* reaction Ru(CH2CHCHCH2)(PhEt)* → Ru(cyclo[C(CH2CH2)CHCHCHCHCH])(CH2CHCHCH2)* + H* on Ru(10-15) precovered with 1.2 PhEt per nm², 1.69 nm² cell, PhEt: ethylbenzene: harmonic transition-state theory on optB88-vdW//rev-vdW-DF2 (remark: the same calculation in rev-vdW-DF2 missed its lab check on clean surfaces' barriers; the barrier may be too high, as the path starts above the reactants' lowest state; may be too fast, as any rise to the separated fragments isn't counted) log10 of the reactive sticking coefficient at 300 °C, neglecting site blocking by the layer 0.0
* dissociation of adsorbed CH3CH2OH into adsorbed CH2CH2OH and H on Mo(110) with 2.3 preadsorbed Cp ligands per nm², 1.75 nm² cell: harmonic transition-state theory on r²SCAN+rVV10//rev-vdW-DF2 (remark: the same calculation in rev-vdW-DF2 missed its lab check on clean surfaces' barriers; any barrier to entering the layer is left out) log10 of the reactive sticking coefficient at 300 °C, neglecting site blocking by the layer -3.3